Calculated properties

According to a fit to the RPA's screening (on r²SCAN's bands), Ba2TiO4 (I4/mmm, tetragonal) has a reciprocal screening length of 1.40 Å⁻¹.
According to a fit to the RPA's screening (on r²SCAN's bands), Rb3Y2(AsO4)3 (C2/c, monoclinic) has a reciprocal screening length of 1.36 Å⁻¹.
At the a fit to the RPA's screening (on r²SCAN's bands) level, LaMoN3 (P31c, trigonal) shows a reciprocal screening length of 1.41 Å⁻¹.
At the a fit to the RPA's screening (on r²SCAN's bands) level, NbPO5 (P42/m, tetragonal) shows a reciprocal screening length of 1.42 Å⁻¹.
According to a fit to the RPA's screening (on r²SCAN's bands), NaSrSb (P-62m, hexagonal) has a reciprocal screening length of 1.10 Å⁻¹.
At the a fit to the RPA's screening (on r²SCAN's bands) level, LiLuO2 (R-3m, rhombohedral) shows a reciprocal screening length of 1.43 Å⁻¹.
At the a fit to the RPA's screening (on r²SCAN's bands) level, ordered GaSb0.5P0.5 (I-42d, tetragonal) shows a reciprocal screening length of 1.19 Å⁻¹.
At the a fit to the RPA's screening (on r²SCAN's bands) level, CuPt-type In0.5Ga0.5P shows a reciprocal screening length of 1.22 Å⁻¹.
At the a fit to the RPA's screening (on r²SCAN's bands) level, NaSbO3 (Ima2, orthorhombic) shows a reciprocal screening length of 1.22 Å⁻¹.
At the a fit to the RPA's screening (on r²SCAN's bands) level, Bi2O3 (R3, rhombohedral) shows a reciprocal screening length of 1.21 Å⁻¹.
According to a fit to the RPA's screening (on r²SCAN's bands), KClO3 (I-43m, cubic) has a reciprocal screening length of 1.40 Å⁻¹.
At the a fit to the RPA's screening (on r²SCAN's bands) level, Al3B7O12N2 (P3m1, trigonal) shows a reciprocal screening length of 1.52 Å⁻¹.
At the a fit to the RPA's screening (on r²SCAN's bands) level, AlPO4 (I-43m) shows a reciprocal screening length of 1.23 Å⁻¹.
At the a fit to the RPA's screening (on r²SCAN's bands) level, MgS (P-43m, cubic) shows a reciprocal screening length of 1.15 Å⁻¹.
According to a fit to the RPA's screening (on r²SCAN's bands), tetragonal LiYO2 has a reciprocal screening length of 1.37 Å⁻¹.
At the a fit to the RPA's screening (on r²SCAN's bands) level, Rb2GeF6 (Immm) shows a reciprocal screening length of 1.39 Å⁻¹.
According to a fit to the RPA's screening (on r²SCAN's bands), LiTmO2 (I41/amd, tetragonal) has a reciprocal screening length of 1.37 Å⁻¹.
According to a fit to the RPA's screening (on r²SCAN's bands), Zn2Ti3O8 (P63mc, hexagonal) has a reciprocal screening length of 1.42 Å⁻¹.
At the a fit to the RPA's screening (on r²SCAN's bands) level, stibnite (Sb2S3) shows a reciprocal screening length of 1.23 Å⁻¹.
According to a fit to the RPA's screening (on r²SCAN's bands), Cs2Ba2Te3 (I4/mmm, tetragonal) has a reciprocal screening length of 1.02 Å⁻¹.
At the a fit to the RPA's screening (on r²SCAN's bands) level, Li4As2O7 (P-1, triclinic) shows a reciprocal screening length of 1.35 Å⁻¹.
At the a fit to the RPA's screening (on r²SCAN's bands) level, Sr2(C2O4)(O2) (Cmmm, orthorhombic) shows a reciprocal screening length of 1.39 Å⁻¹.
At the a fit to the RPA's screening (on r²SCAN's bands) level, TlAgHgTe2 (Pnma, orthorhombic) shows a reciprocal screening length of 1.18 Å⁻¹.
At the a fit to the RPA's screening (on r²SCAN's bands) level, defect chalcopyrite CdGa2Se4 (I-4) shows a reciprocal screening length of 1.20 Å⁻¹.